Simulation summary

crystal & space group & case & method & E$_{surf}$ [J m-2] \\
\hline
CoUAs$_2$ & P4/nmm & (102) facet & r²SCAN & 1.20 \\
Sb$_5$Se$_8$ & F-43m & (100) facet & r²SCAN+rVV10 & 0.21 \\